First-principles data

A nanosheet of S1 Te1 W1 in R3m, rhombohedral (layer count 1) was studied in HSE06+D3, where its mean distance to the nearest neighbour equals 2.508 Å, its height between the outermost atoms equals 3.366 Å and its lattice constant a equals 3.316 Å.

A neutral N interstitial defect in C1 Ga1 Mn1 V1 in P-3m1, trigonal (periodic cell with 32 atoms) was studied in r2SCAN, where its density of states within about 0.4 eV of the Fermi level equals 0.491 states/eV per atom, its spin polarisation near the Fermi level equals -23.30 % and its largest spin moment on one atom equals 2.512 μB.

The (11-20) surface of CsSnSb in P63mc (9.0 Å film) was studied in r2SCAN, where its electron affinity equals 2.79 eV.

The (10-10) surface of Ca2H3Br in P-3m1 (10.0 Å film) was studied in HISS, where its ionization potential equals 4.05 eV.

Mg1 Mn1 Se1 Te1 in Pmm2, orthorhombic was studied in PBEsol, where its density equals 4.184 g/cm³, its mean distance to the nearest neighbour equals 2.585 Å, its mean distance from Te to its 4 nearest neighbours equals 2.728 Å and its mean distance from Se to its 4 nearest neighbours equals 2.561 Å.

Within HSE06, Bi2 S2 Te1 in Fmmm, orthorhombic is found to have a computed band gap of 0.00 eV.

P2 Rh5 Y2 in P4/mmm, tetragonal was studied in PBEsol, where its density of states within about 0.4 eV of the Fermi level equals 0.479 states/eV per atom.

Within revTPSS, an O-for-N substitution (next to 4 B) in Al1 B1 N2 in C222, orthorhombic (biaxially strained by +3% in the (110) plane ({100} in cubic notation), substituted fraction 1/16) (remark: doubtful) is found to have a net spin moment of the cell of 0.098 μB and a largest spin moment on one atom of 0.002 μB.